Computed values

Crystal  Symmetry  System  Theory  Remark  Result
tetragonal LuZrGe  P4/nmm  -  PET-OMAD-S (machine-learned potential)  -  wavenumber of the lowest-lying optical phonon at the Brillouin zone centre (negative if imaginary) 62.93 1/cm
NbV3Ni4  I4mm  -  r2SCAN meta-GGA  -  DOS near EF (about ±0.4 eV) 0.838 states/eV per atom; maximum zone-centre phonon frequency ω_max of the modelled cell 302.4 1/cm; enthalpy of mixing ΔH_mix from the P4/nmm end members NbNi and VNi 26.23 meV per atom
HfNbRuN3  P312  -  GGA-PBEsol  -  DOS near EF (about ±0.4 eV) 0.544 states/eV per atom
monoclinic CuAl3  P2_1/m  -  HSE06 hybrid DFT  doubtful: it includes the strain energy of another functional's geometry  ΔHf -0.06 eV per atom
hexagonal tungsten mononitride  P-62m  -  HISS  -  calculated VBM–CBM gap 0.00 eV
tetragonal K4IClBr2  I-4  +1.5% biaxial strain parallel to (001)  GGA-PBEsol  -  wavenumber of the lowest-lying optical phonon at the Brillouin zone centre (negative if imaginary) 33.89 1/cm; ε∞ (isotropic average) 2.131; long-wavelength refractive index n∞ averaged over polarisation directions 1.460; Δn (ne − no) -0.006
tetragonal Ti3Mo3C4N2  P4mm  -  HISS  -  calculated VBM–CBM gap 0.00 eV
monoclinic sulphur trioxide  P2_1/c  +1.5% shear deformation between [001] and [010]  r2SCAN+D3(BJ)  -  mean nearest-neighbour distance 1.463 Å; smallest first-neighbour distance of oxygen 1.407 Å; longest O–neighbour distance in the first coordination sphere 1.631 Å
orthorhombic YSc2GaN4  Pmm2  -  optB88-vdW  doubtful: it includes the strain energy of another functional's geometry  ΔHf -1.50 eV per atom
trigonal Li2BaCaSb2  P-3m1  -  vdW-DF3-opt2  -  V/N 27.3 Å³/atom
rhombohedral CaAgTeI  R-3m  -  DFT-LDA  -  conduction-band effective mass 0.24 m0
orthorhombic ordered Mo0.4W0.6C  Amm2  -  MACE-MPA-0 (machine-learned potential)  -  wavenumber of the lowest-lying optical phonon at the Brillouin zone centre (negative if imaginary) 121.9 1/cm
rhombohedral magnesium cyanamide  R-3m  +2% biaxial strain parallel to (0001)  DFT-LDA  -  calculated VBM–CBM gap 3.83 eV
tetragonal CoFe8  I4/mmm  -  PET-OMat-S (machine-learned potential)  -  B0 54 GPa
trigonal LaSc2NS2  P-3m1  -  r2SCAN meta-GGA  -  V/N 17.5 Å³/atom
hexagonal HfVCN  P-6m2  constrained to the HfNbCN lattice  DFT-LDA  -  calculated VBM–CBM gap 0.00 eV